First-principles data

At the DFT (PBEsol) level, a sheet of ZrTi<sub>2</sub>SnS<sub>8</sub> shows an ionization potential of 6.15 eV.
According to DFT (PBEsol), a sheet of CdGeI<sub>6</sub> (strained +0.8% along both in-plane axes) has an ionization potential of 6.11 eV.
According to r2SCAN+SOC, a sheet of WSSe (strained +1% along both in-plane axes) (remark: doubtful) has an ionization potential of 5.10 eV.
According to HSE06 hybrid DFT, a sheet of Cd<sub>2</sub>ZnCl<sub>6</sub> has an ionization potential of 8.72 eV.
At the WC level, a sheet of As<sub>2</sub>Te<sub>3</sub> shows an ionization potential of 4.62 eV.
At the r2SCAN meta-GGA level, a sheet of HgCl2 shows an ionization potential of 8.05 eV.
According to DFT (PBEsol), a sheet of SnCl<sub>2</sub> (cell parameters taken from PbCl<sub>2</sub>) has an ionization potential of 6.58 eV.
According to HSE06@PBE, a sheet of Sb<sub>2</sub>AsPSe<sub>8</sub> has an ionization potential of 5.64 eV.
At the MS2 level, a sheet of SnGeSe<sub>2</sub> shows an ionization potential of 4.82 eV.
At the DFT (PBEsol) level, a sheet of CdI<sub>2</sub> shows an ionization potential of 6.29 eV.
At the HSEsol level, a sheet of TiSnF<sub>8</sub> (strained -2% along both in-plane axes) shows an ionization potential of 12.48 eV.
According to PBE+D3, a sheet of As2Se3 has an ionization potential of 5.43 eV.
According to r2SCAN meta-GGA, a sheet of W<sub>2</sub>MoS<sub>4</sub>Se<sub>2</sub> (strained -3% along both in-plane axes) (remark: doubtful) has an ionization potential of 5.89 eV.
According to AM05, a sheet of MgCl2 has an ionization potential of 8.24 eV.
According to DFT-LDA, a sheet of W2S3Se (+1% uniaxial strain along a shortest lattice vector) (remark: doubtful) has an ionization potential of 5.48 eV.
According to r2SCAN+rVV10, a sheet of TlI (+3% biaxial strain in its plane) has an ionization potential of 5.65 eV.